Simulation summary

Task: estimate the r²SCAN result for GaMn<sub>4</sub>Sb [P-6m2].
Answer: formation energy per atom -0.09 eV atom⁻¹

Task: estimate the r²SCAN result for Ga<sub>2</sub>NTi<sub>2</sub> [C2/m].
Answer: formation energy per atom -1.01 eV atom⁻¹